crystal  space group  system  experiment  method  remark  result
AlN  -  +3% (0001) biaxial strain, out-of-plane dimension fixed  unstrained AlN (wurtzite, P63mc): band gap = 6.2 eV (298 K)  r2SCAN+D4  -  calculated smallest direct gap 4.268 eV
NaCoCl$_{3}$  Cmcm  -  -  PBE+U  -  largest spin moment on one atom 2.638 μB
LaRu2BiO6  R32  -  -  GGA-PBEsol  -  volume 12.0 Å³ per atom
PbSnBi$_{2}$  P3m1  -  -  GGA-PBE  -  density of states within about 0.2 eV of the Fermi level 0.293 states/eV per atom
ordered Ta$_{0.5}$Nb$_{0.5}$N  Pm  -  -  PET-OMAD-S (machine-learned potential)  -  lowest optical phonon at the zone centre (negative if imaginary) 135.8 cm⁻¹
LaPd2As2  I4/mmm  -  -  revTPSS  -  density of states within about 0.2 eV of the Fermi level 0.333 states/eV per atom
CrSBr  -  sheet  -  HSE  -  largest spin moment on one atom 3.027 μB
ZrPtS$_{4}$  P2/m  -  -  PBE+D3(BJ)  -  density 5.829 g/cm³; mean distance to the nearest neighbour 2.449 Å; lattice constant a 5.625 Å; lattice constant b 3.609 Å; lattice constant c 5.825 Å; β of the conventional cell 92.92 °
Mn3CuZn4  Im-3m  -3% biaxial strain in the (111) plane  -  revPBE  -  net magnetic moment 0.00 μB per atom
NiCu  I4$_{1}$/amd  -  -  GGA-PBE  -  resistivity times mean free path, ρλ (along c) 12.70 10⁻¹⁶ Ω m²
WReO$_{6}$  -  atomically thin sheet, in-plane ε$_{xx}$ = ε$_{yy}$ = +2.4%  -  GGA-PBE  without LO-TO splitting  highest zone-center phonon frequency 1034 cm⁻¹
Fe2Co3Ni3  P-4m2  -  -  MEAM (force field)  without LO-TO splitting  highest zone-center phonon frequency 301 cm⁻¹
fluorite-type CoSi$_{2}$  Fm$\bar{3}$m  -1.2% uniaxial deformation along [111]  -  GGA-PBE  -  density of states within about 0.2 eV of the Fermi level 0.337 states/eV per atom; mean Fermi velocity 7.540 10⁵ m/s
Fe$_{7}$Co$_{4}$Ni$_{3}$  P4/mmm  -  -  r2SCAN+rVV10  -  net magnetic moment 2.17 μB per atom
NiZn  R-3m  -  -  vdW-DF-cx  -  calculated band gap 0.00 eV
Ga3PAs2  Cm  +2% uniaxial strain along [010]  -  GFN1-xTB (tight binding)  without LO-TO splitting  highest zone-center phonon frequency 304 cm⁻¹